DFT results

crystal	space group	case	theory	remark	result
niobium trialuminide (NbAl3)	I4/mmm	D0₂₂ structure, equibiaxial tension in (100), normal direction relaxed	DFT (r2SCAN)	-	ΔV/V0 at 0.8% biaxial strain 1.1 %; ΔV/V0 at 2% biaxial strain 2.9 %; ΔV/V0 at 4% biaxial strain 5.7 %; ΔV/V0 at 6% biaxial strain 8.4 %; ΔV/V0 at 8% biaxial strain 11.0 %
iridium oxide (IrO2)	P42/mnm	Cl trapped at a vacancy of O, Cl with 3 Ir and 5 O neighbors	r2SCAN+rVV10 on rescaled r2SCAN geometries	not checked against measurements	binding energy of interstitial chlorine to the vacancy excluding ZPE (positive for attraction) 6.67 eV; energy released when the vacancy captures an interstitial Cl atom (positive if exothermic, with r²SCAN zero-point correction) 6.66 eV
the reaction Si2H6* → SiH3SiH2* + H* on Si-terminated tetragonal MoSi2(112) precovered with 4.8 Cl per nm²	-	1.24 nm² cell	harmonic transition-state theory on r2SCAN+rVV10//rev-vdW-DF2	the same calculation in rev-vdW-DF2 missed its lab check on clean surfaces' barriers; the surface itself rearranges; the layer rearranges into a higher form than its reference, and a lower one may exist; any barrier to entering the layer is left out; only an estimate, as no saddle converged	log10 of the reactive sticking probability at 300 °C, assuming no blocking by the layer -3.9
Y adatom on Rh(110)	-	-	transition-state theory on r2SCAN+rVV10 with PBEsol's prefactor	this method missed its lab check on barriers; the slab's magnetism may be an artefact; the prefactor is assumed, and may be tenfold off	kex per path, adatom ↔ surface atom (T = 25 °C) 4200 s⁻¹; kex per path, adatom ↔ surface atom (T = 100 °C) 210000 s⁻¹; kex per path, adatom ↔ surface atom (T = 250 °C) 1.8e+07 s⁻¹; kex per path, adatom ↔ surface atom (T = 400 °C) 2.1e+08 s⁻¹
hexagonal La2O3	P-3m1	C on La's site, net spin 0 μB at charge -1 and 1 μB at charge -2, in a metastable form at charge -1	DD-r2SCAN + one-dimensional multiphonon theory with HSE06 coupling	it has rearranged away from the named sites; one charge is never the lowest (negative U); the same atoms are lower as another defect; such values missed their lab check badly, and real capture can be far faster	direct MPE electron capture cross section at 300 K (initial charge -1) 2.1e-15 cm²
zircon-type hafnium silicate	-	vacancy–nitrogen complex (VO–NO), lowest formation energy configuration for each q	DD-r2SCAN	not checked against measurements	relaxation volume in charge state -1 with the Fermi level at the valence band maximum -0.5 Å³; defect relaxation volume in charge state -1 at EF = E_CBM -4.4 Å³; change in formation energy per unit tensile biaxial strain in the (001) plane for charge state -1 with the Fermi level at the valence band maximum -5 meV/%; strain sensitivity of the defect formation energy under [100] uniaxial tensile stress, signed minimum over orientations (q = -1, Fermi level at VBM) -12 meV/%; max ∂E_form/∂ε for [100] uniaxial stress, tension positive, maximum taken over orientations, charge state q = -1, εF = VBM 6 meV/%
interstitial H near the interface of Al2O3 on cation-terminated In0.5Ga0.5As(001)	-	4.4 Å into the amorphous Al2O3 from interface 1, the upper cation-terminated (001) face of In0.5Ga0.5As against Al2O3, bonded to 1 O at charge +1, bonded to 1 Al at charge -1	hybrid DFT (HSE06)	one site in one model; its depth differs with its charge	net spin polarization N↑ − N↓ in charge state +1 0.00 Bohr magnetons; nearest-neighbour distance of the H atom (H–O), q = +1 0.977 Å; partial charge of the hydrogen atom from intrinsic atomic orbitals, charge state +1 0.39 e
interstitial Zn in amorphous Na2Si2O5	-	q = +2, average of the lowest-energy sites of the cells	DFT (r2SCAN)	a learned potential made the glass	net Bader charge of Zn 1.33 e; total magnetic moment 0.0 Bohr magnetons
cubic indium phosphide	F-43m	silicon–phosphorus complex (SiIn–PIn), charge +2, spin 1/2, about Cs symmetry, nucleus: Si with 4 P at 2.28 to 2.30 Å, part of the defect, 2.28 Å from the atom with the most spin	hybrid DFT (HSE06)	-	spin density integrated over the atom's Voronoi cell 0.046 electrons; Ns↑ − Ns↓ in the atom's PAW sphere 0.002 electrons; spin-up minus spin-down p occupation in the atom's PAW sphere 0.006 electrons; atomic d spin population ρd (PAW sphere) 0.005 electrons
rhodium silicide (RhSi)	P213	free-standing 1.69 nm diameter [100] nanowire, 82-atom Rh41Si41 repeat unit, axial transport at 300 K	PBEsol on rescaled r2SCAN geometries	not checked against measurements; partly reconstructed from the ideal cut	Sharvin conductance 2.88 G₀; area-specific ballistic conductance G_bal/A 0.0996 ×10¹⁵ S/m²; ballistic conductance per unit area normalised by its bulk value 1.01; conductivity ratio σ/σ_bulk assuming equal, constant relaxation times 0.368
bare Ni(111) surface	-	ordered monolayer of the carboxylic acid C12H24O2 (R-COOH → RCOO* + ½ H2, R = undecyl), grafting density 3.85 molecules/nm², 1 per simulation cell	rev-vdW-DF2	this kind of calculation missed its lab check	molecular layer thickness, taken as the vertical distance from the uncoated surface's top atom to the layer's top atom, H not counted 12.8 Å
the aqueous cleavage of the Si-H bond of SiF3-H by HF2⁻ with NH4⁺	-	3 further explicit waters, etchant at 1 mol/L, its parts already together, associative path	LC-ωPBE-D3(BJ)/SMD//B3LYP-D4	this method missed its lab check; in ωB97M-V/SMD it lies below a neighboring minimum, so is no barrier from that side	Gibbs free energy change from the isolated reactants to the third transition state (coupled Si-O cleavage and H transfer) at 25 °C -4.3 kJ mol⁻¹
bare (110) face of In0.5Ga0.5As	-	Si atom (in Cl3Si; bonded to 3 Cl, and to As of the surface) of reacted SiCl4 (split into Cl3Si (on As) and Cl (on Ga)), θ = 0.69 nm⁻²	HSE06 ΔSCF on r2SCAN+rVV10 geometries	its lab check passed, but had no case like this; the alloy is an ordered stand-in; other products may be lower	Si 2p3/2 core-level binding energy (CLBE, from the surface's pre-adsorption vacuum level, aligned to one measured peak) 107.76 eV
amorphous In-Zn oxide (In:Zn = 1:3)	-	O atom (bonded to 3 Zn at 1.87 to 1.90 Å), defect-free, quenched sample 6	r2SCAN with semicore states	such values missed their lab check; a learned potential made the glass	oxygen-17 quadrupolar coupling C_Q 4.19 MHz
Ga-Zn-O in the amorphous phase (Ga:Zn at. ratio 5:1)	-	O atom (bonded to 2 Ga and 1 Zn; 2.73 Å from the defect) at an O vacancy (charge 0; the missing O was bonded to 2 Ga and 1 Zn; nearest metals Zn at 1.6 Å, Ga at 1.7 Å, Ga at 1.7 Å, Ga at 3.2 Å and Ga at 3.7 Å)	DFT (r2SCAN)	not checked against measurements; a learned potential made the glass; with the core hole its sign may differ	initial-state oxygen 1s core-electron binding energy minus its mean value in the film without defects -0.04 eV; defect-induced initial-state shift in the O 1s binding energy of the same atom 0.09 eV
gaseous GaC10H24N3, the monomer of Ga2(C6H14N3)2(Et)4	-	from the crystal with space group P-1, 1 formula unit per primitive cell	rev-vdW-DF2	-	total dipole moment 2.32 D
(100)-oriented Si slab with a 2×1 reconstruction and every dimer atom singly terminated by Cl	-	one impact of a neutral 25 eV He atom, normal incidence, aimed 0.1 Å from the highest Si atom, on a line passing 0.75 Å from an Cl 1.9 Å above the top and 0.10 Å from an Si at the top, slab at 0 K, at the moment of greatest force on the projectile	DFT (r2SCAN)	not checked against measurements; one trajectory, not a mean	E_pot relative to the resting slab plus the isolated projectile 17.25 eV
Ga-Zn-O in the amorphous phase (Ga:Zn at. ratio 1:1)	-	O atom (bonded to 2 Ga and 1 Zn; 2.49 Å from the defect) at an O vacancy holding one H (charge -1; as H on metal; the missing O was bonded to 2 Ga and 1 Zn; nearest metals Zn at 1.7 Å, Ga at 1.9 Å, Zn at 2.5 Å, Zn at 3.0 Å and Ga at 3.1 Å)	HSE06 on r2SCAN geometries	such values missed their lab check; a learned potential made the glass; metals trap two of the electrons; includes a lasting rearrangement of the glass	oxygen-17 quadrupolar coupling C_Q 4.73 MHz
cubic indium arsenide	F-43m	substitutional cadmium impurity at the indium site (CdIn), [defect] = 1×10²⁰ cm⁻³, q = -1, ignoring scattering from mobile carriers	r2SCAN + T-matrix and Boltzmann transport	this method missed its lab check on dopants that give free carriers; the defect's scattering is probably a little low; the host's gap nearly or wholly closes in this functional	lattice thermal conductivity κL at 200 K 30.4 W m-1 K-1; lattice thermal conductivity κL at 400 K 14.5 W m-1 K-1; lattice thermal conductivity κL at 600 K 9.05 W m-1 K-1
aqueous cleavage of the Si-O bond of SiF-O at a bridgehead of the cage Si(OSiH2O)3SiH (a cluster model of SiO2) by HF2⁻	-	3 extra explicit H2O, [etchant] = 1 M, associative pathway	ωB97M-V/SMD//B3LYP-D4	this method missed its lab check	effective activation Gibbs energy at 25 °C (maximum rise above the lowest preceding minimum, reactants included) 42.2 kJ mol⁻¹; log10(k_Eyring/s⁻¹) per bond at 25 °C with 1 mol/L etchant 5.4; base-10 logarithm of the second-order rate constant per bond in L/(mol·s) from the Eyring equation at 25 °C and infinite dilution 5.4
Ga2O3 with an amorphous structure	-	O atom (bonded to 3 Ga; 3.29 Å from the defect) at interstitial H (charge -1; as H on metal; nearest metals Ga at 1.6 Å, Ga at 1.8 Å, Ga at 3.3 Å, Ga at 3.3 Å and Ga at 3.4 Å)	LAK on r2SCAN geometries	such values missed their lab check; a learned potential made the glass; usually not the lowest form at this charge	oxygen-17 quadrupolar coupling C_Q 4.19 MHz
3C-silver	-	diffusion of the Mo(Ag)-Va(Ag) complex, path: the lowest for long-range travel	DFT (r2SCAN)	-	activation energy for migration 0.81 eV
fluorinated anatase TiO2(101), with 5.2 terminal F and 5.2 bridging F per nm², after replacing 5.2 O per nm² by 2 F each	-	reaction O(surface) + 2 HF(g) → 2 F(surface) + H2O(g), 1.16 nm² cell	HSE06//r2SCAN+rVV10	not checked against measurements; a rebuilt layer, which a real surface needn't reach	average reaction energy from zero to this coverage -0.80 eV; avg. reaction energy, initial coverage 3.4 nm⁻², final coverage as stated -0.98 eV
second intermediate in the aqueous cleavage of the Ga-N bond of Ga(OH)2(H2O)-NHGa(OH)2(H2O) (a cluster model of GaN) by oxalic acid	-	3 further explicit waters, etchant at 1 mol/L, a path on which the metal first binds the new group; at this point: with the bond whole and a new group other than water on the metal	ωB97M-V/SMD//B3LYP-D4	-	Ga–N(leaving group) Wiberg bond index 0.50
Cl-for-O substitution in amorphous In-Zn oxide with 2 In to every 1 Zn	-	O site, originally CN = 4 with r(O–In) = 2.10, 2.18, 2.26, 2.26 Å	HISS	a learned potential made the glass; not checked against measurements; one site in one model	Fermi level, counted upwards from the conduction band minimum, at which the ion takes two electrons and parts into a neutral O vacancy and a distant ion (charge +1) 0.43 eV
AlN (P63mc) at a doping level of 1.3×10²¹ cm⁻³ (2.78% substitution of N by O)	-	periodic neutral impurities, r2SCAN lattice of the undoped host, spin-orbit coupling neglected	HSE06 on r2SCAN geometries	this method missed its lab check	calculated doped-minus-undoped band gap difference using the host-like band edges -0.341 eV
5-fold site on the ScF3(100) surface	-	reaction Sc* + 3 F* + 2 HI(g) → Sc vacancy + ScFI2(g) + 2 HF(g) at a top Sc atom (originally bonded to 5 F), 1.62 nm² surface cell	rev-vdW-DF2//r2SCAN+rVV10	r2SCAN+rVV10 missed its lab check on which materials etch; includes a rearrangement of the surface; the vacancy's form may be peculiar to r2SCAN+rVV10	overall reaction energy, normalized per atom removed 5.58 eV
polar o-phase (Pca21) Hf0.5Zr0.5O2 (101) film with 16 layers of metal ions and vacuum on both sides	-	P ∥ c, alternating Hf/Zr planes, unpassivated	r2SCAN+rVV10	the same calculation in HSE06 missed its lab check; it may have no barrier to the lower form; only metastable; the k-mesh can miss a band edge	ionization energy from the bulk VBM at the positive polar surface 4.37 eV; ionization energy from the bulk VBM at the negative polar surface 8.37 eV
amorphous oxide with a metal composition of In:Ga:Zn = 3:2:1	-	O atom (bonded to 2 Ga and 1 Zn at 1.86 to 1.90 Å), undefected host, quenched structure no. 8	LAK on r2SCAN geometries	such values missed their lab check; a learned potential made the glass	oxygen-17 quadrupolar coupling C_Q 6.00 MHz
dissociation of adsorbed CH3CCHCCH into CH2CCHCCH* and H* on Al-terminated NiAl(100)	-	-	RPBE//rev-vdW-DF2	not checked against measurements	energy change of the surface reaction, each species adsorbed on its own 0.13 eV
hydroxylated monoclinic HfO2(001) (bridging OH density 7.6 nm⁻²)	-	band of the Hf-Cl stretch of Cl bonded to Hf (mixed with the Hf-O stretch of OH bonded to two Hf; one mode per cell) at the reacting site before the step O-H* + (O)2HfCl2* → (O)3HfCl* + HCl (earlier: HfCl4 binds at O-H and loses Cl as HCl, then the grafted group loses Cl as HCl to another O-H; one surface proton had also moved), cell area 1.1 nm²	rev-vdW-DF2	not checked against measurements; less sure, as it couples to atoms that were held	IR intensity per cell with the field normal to the surface 17 km/mol
magnesium oxide (MgO)	Fm-3m	chromium in an interstitial position (Cr(i))	DD-RSH-CAM	a lower state may be missing; less sure for a partly filled d or f shell; a charge may not be stable; the carriers may be the host's own; the host's gap may be too wide; the guest may have taken a host atom's site; this method missed its lab check	(+4/+3) thermodynamic transition level above the valence band edge 0.07 eV; (+4/+3) thermodynamic transition level below the conduction band edge 8.46 eV